scalar-relativistic r2SCAN predicts that a free pair of neutral oxygen and xenon atoms (lowest state found, head-on (180° c.m. scattering), c.m. energies) (remark: not checked against measurements) has a distance of closest approach (at 1 eV) of 1.681 Å, a distance of closest approach (at 3 eV) of 1.545 Å, a distance of closest approach (at 10 eV) of 1.360 Å, a distance of closest approach (at 30 eV) of 1.168 Å, a distance of closest approach (at 100 eV) of 0.936 Å and a distance of closest approach (at 300 eV) of 0.701 Å.
LC-ωPBE-D3(BJ)/SMD//B3LYP-D4 predicts that the aqueous reaction SiF3(OSi(OSiH3)3) + H3PO4 → SiF3(OP(O)(OH)2) + Si(OH)(OSiH3)3 (solutes in molecular (undissociated) form, 1 M in pure water, implicit solvation only) (remark: checked against only a few measurements) has a Gibbs energy of reaction at 25 °C of 21.7 kJ/mol.
HSE06 (relaxed in HSE06) predicts that nitrogen incorporated in place of oxygen in the amorphous In2O3 network (O site, d(In–O) = 2.07, 2.08, 2.14 Å in the defect-free cell, EF = E_CBM, chemical potentials from ½N2 and ½O2) (remark: a learned potential made the glass; not checked against measurements, and a related check on crystals missed; one site in one model) has a formation energy (charge +1) of 5.07 eV, a formation energy (charge 0) of 4.59 eV and a formation energy (charge -1) of 4.59 eV.
r²SCAN predicts that interstitial H at the coincidence interface of NiAl(110) with Ta-terminated WC-type TaN(0001) (most stable site, one solute atom per 1.51 nm², matched at 13:20 surface cells, rotated by 16.1°, TaN strained by 1.5% and -0.6%) (remark: an idealized interface, with no sites tried inside the TaN) has a shortest H-Ni distance from the solute of 1.73 Å, a shortest H-Ta distance from the solute of 1.92 Å and a Voronoi volume of the H solute of 9.2 Å³.
r2SCAN+rVV10 gives an anatase TiO2 supercell of 16 formula units with 1 Ga and 1 P substituting for Ti (lowest-energy configuration found, zero stress, space group P1, axes of the ideal anatase cell with a ≤ b) (remark: not checked against measurements; includes local shifts around the defects) a mean polar displacement of Ti along a of 0.010 Å, a mean polar displacement of Ti along b of 0.006 Å and a mean polar displacement of Ti along c of 0.011 Å.
ωB97X-D3(BJ) gives gaseous Ga(hfac) (name: (hexafluoroacetylacetonato)gallium) a Hirshfeld charge on the Ga atom of 0.31 e and a Hirshfeld charge on the hexafluoroacetylacetonato ligand of -0.31 e.
PBEsol gives Co at the symmetric tilt GB in hcp Ru with boundary plane (10-12) and tilt axis [1-210] (Ru-site substitution, solute areal density 5.84 nm⁻²) (remark: the functionals differ on the solute's moment) a magnetic moment of the Co solute of 0.86 μB.
rev-vdW-DF2//r2SCAN+rVV10 predicts that the etch step (*O)2Si(OH)2 + HF(g) → (*O)SiF(OH)2 + *OH (HF breaking the Si-O back bond, with a neighbouring group of the surface as the proton's relay) on α-quartz SiO2(0001) with 9.7 geminal silanols per nm² (1.44 nm² cell) (remark: not checked against measurements) has an adsorption energy before reaction (negative if bound) of -0.55 eV, a reaction energy (from the separated reactants to the product) of 0.59 eV and a reaction energy (from the separated reactants to the product, at the best site found) of -0.15 eV.
scalar-relativistic PBE0 gives an isolated pair of neutral Al and Ta atoms (lowest electronic state found, head-on collision, by centre-of-mass energy) (remark: not checked against measurements) a distance of closest approach (at 300 eV) of 0.778 Å, a distance of closest approach (at 1000 eV) of 0.550 Å and a distance of closest approach (at 3000 eV) of 0.3815 Å.
LAK on r2SCAN geometries gives an O atom (bonded to 2 In and 2 Zn; 3.90 Å from the defect) at interstitial H (charge -1; as H on metal; nearest metals In at 1.8 Å, In at 2.5 Å, In at 2.9 Å, In at 3.2 Å and Zn at 3.3 Å) in amorphous In-Ga-Zn oxide (In:Ga:Zn = 2:1:3) (remark: such values missed their lab check; a learned potential made the glass; usually not the lowest form at this charge; the sign means little, as η is near 1) a quadrupole coupling C_Q of ¹⁷O of 2.43 MHz.
B3LYP-D4/C-PCM gives the Si(GeH3)2(SiH3)-H + HO2⁻ reaction (Si-H oxidation in water, cluster model of SiGe) (extra explicit H2O: 3, etchant: 1 mol/L, reaction type: multistep oxidation) (remark: this method missed its lab check) a Gibbs energy rise at 25 °C (between the two points that set ωB97M-V's barrier) of 89.3 kJ/mol.
RPBE gives the asymmetric 52.2° grain boundary (5 -11 3)/(-5 -9 7) (Σ31) in fcc Rh (remark: not checked against measurements) a grain boundary energy of 1.2 J/m².